Computed values

At the HSE06 level, Sn-site Cd (Cd_Sn) in tetragonal Ca3Ir4Sn4 in #121 (1 out of 12) shows a near-Fermi-level density of states (DOS, window half-width ≈ 0.4 eV) of 0.393 states/eV per atom.

According to PBEsol, Pt-site Zn (Zn_Pt) (site 3 of 4) in tetragonal Pt9Pd2Au in #123 (1 out of 36) has a near-Fermi-level density of states (DOS, window half-width ≈ 0.4 eV) of 1.360 states/eV per atom.

According to r²SCAN+SOC, the (11-20) surface plane of rhombohedral CdInSbS in #160 (8.8 Å thick film) has an ionization potential of 5.27 eV.

At the r²SCAN+rVV10 level, an atomically thin sheet of rhombohedral Zr3NbS8 in #166 (2-layer stack) shows a cleaving energy of 0.30 J/m².

According to r2SCAN, Pb substituting for Na (site 1 of 2) in Na2TlSbI6 in R3 (1 in 8) has a total magnetization of the cell of 1 Bohr magnetons and a largest local spin magnetic moment μ_spin of 0.154 Bohr magnetons.

According to PET-MAD-S 1.6 (machine-learned potential), I substituting for Se in rock-salt ScSe in Fm-3m (1 in 16) has a substitution energy E_sub of 2.66 eV.

According to HSE03, monoclinic La6P5S in #12 has a near-Fermi-level density of states (DOS, window half-width ≈ 0.4 eV) of 0.176 states/eV per atom.

According to HSE06, the (101) surface plane of tetragonal YHf4Ru5 in #123 (12.7 Å thick film) has a near-Fermi-level density of states (DOS, window half-width ≈ 0.2 eV) of 0.232 states/eV per atom.